Hf5GaSn3 [P63/mcm]; PBEsol, at 300 K with vibrations; V(300 K) from PBEsol including phonons: 20.37 Å3/atom
SrPb5Sn2 [I4/mmm]; DFT-PBEsol; crystal density: 9.60 g/cc; DOS at E$_{F}$: 0.46 per eV per atom
cubic Laves phase Rh$_{2}$Y; DFT-PBEsol; 300 K nanowire resistivity for a square cross section 8 nm on a side: 45.1 μΩ cm
Li$_{2}$MgSn [Fm-3m, #225]; phonons alone in r2SCAN, at 300 K; electron MFP at 300 K from r²SCAN: 11.9 nm
BN$_{6}$P$_{3}$ [P6$_{3}$/m, #176]; DFT-r2SCAN; crystal density: 2.87 g/cc; formation energy with respect to competing phases: 377 meV/atom; cohesive energy (E$_{coh}$): 4.74 eV atom⁻¹
Mo$_{2}$Sc [Fd-3m, #227]; DFT-r2SCAN; r2SCAN electron-phonon resistivity at 300 K in the lowest-resistivity direction: 23.17 μΩ cm; resistivity ratio of the least conductive to the most conductive direction at the r2SCAN level: 1; phonon-limited resistivity at 77 K from the Ziman formula (r2SCAN): 3.81 μΩ cm; r2SCAN relative temperature coefficient of the electron-phonon resistivity, d(ln ρ)/dT, at 300 K: 0.359 % per K; electron transport lifetime τ$_{tr}$ at 300 K (Drude model, r2SCAN): 6.5 fs; ħω_p (r²SCAN): 5.70 eV
RbSbTeZn$_{2}$ [I4mm, #107]; DFT-HSE06; theoretical E$_{gap}$: 0.83 eV
Cl$_{4}$I$_{2}$Na$_{2}$Te [C2/m, #12]; r2SCAN+rVV10; ε$_{s}$: 12.2
Al$_{6}$F$_{2}$H$_{2}$Li$_{5}$ [R-3m, #166]; r2SCAN+rVV10; cell volume per atom: 11.8 Å3/atom
Na$_{2}$ZrCl$_{6}$ (sodium hexachlorozirconate(IV)) [P2$_{1}$2$_{1}$2$_{1}$, #19], window: 120 400; r2SCAN+rVV10; wavenumber of the most intense Raman band in the 120–400 cm⁻¹ region: 323 cm⁻¹; Raman scattering efficiency of the strongest peak in the 120–400 cm⁻¹ range: 120.9 10⁻⁹ per cm and steradian; total Raman efficiency S$_{tot}$ in the 120–400 cm⁻¹ window without LO lines: 324.2 10⁻⁹ per cm and steradian; Raman area ratio A$_{peak}$/A$_{total}$ (strongest peak within 120–400 cm⁻¹ over full spectrum): 30 %; highest Γ-point phonon frequency without LO–TO splitting: 342 cm⁻¹
Ti4Cd9Ga3 [P4/mmm]; r2SCAN+rVV10; crystal density: 7.99 g/cc; formation energy with respect to competing phases: 57 meV/atom; cohesive energy (E$_{coh}$): 2.72 eV atom⁻¹; DOS at E$_{F}$: 0.51 per eV per atom
CuP$_{3}$Si$_{2}$ [Imm2, #44]; DFT-HSE06; theoretical E$_{gap}$: 0.26 eV